First-principles data

Within HSE03, the (010) surface of PtAu5 [Cmmm] (11.9 Å film) is found to have a calculated electronic band gap of 0.00 eV. Within HSE12s, MgScGa [P63/mmc] is found to have a calculated electronic band gap of 0.00 eV.